H_i in a-In-Sn-O (In:Sn = 9:1) (average over samples) was studied in HSE06 + transition-state theory with r²SCAN prefactors (remark: a learned potential made the glass; the activation energy is too high, to judge by measurements on In-Ga-Zn oxides), where its log₁₀(D / cm² s⁻¹) in charge state +1 at 100 °C equals -17.3, its log₁₀(D / cm² s⁻¹) in charge state +1 at 200 °C equals -14.0, its log₁₀(D / cm² s⁻¹) in charge state +1 at 300 °C equals -11.8 and its log₁₀(D / cm² s⁻¹) in charge state +1 at 400 °C equals -10.3. amorphous InGaZnO<sub>4</sub> with an O vacancy, quenched at a rate of 270 K/ps (168-atom cell, configuration 8) was studied in DD-PBE0 + transition-state theory with r²SCAN prefactors (remark: a learned potential made the glass; not checked against measurements; corrected for the glass's own relaxation), where its log D (base 10, D in cm²/s) at 100 °C with E<sub>F</sub> pinned at the CBM and trapping in the 0 charge state equals -27.8, its log D (base 10, D in cm²/s) at 200 °C with E<sub>F</sub> pinned at the CBM and trapping in the 0 charge state equals -22.1, its log D (base 10, D in cm²/s) at 300 °C with E<sub>F</sub> pinned at the CBM and trapping in the 0 charge state equals -18.4 and its log D (base 10, D in cm²/s) at 400 °C with E<sub>F</sub> pinned at the CBM and trapping in the 0 charge state equals -15.8.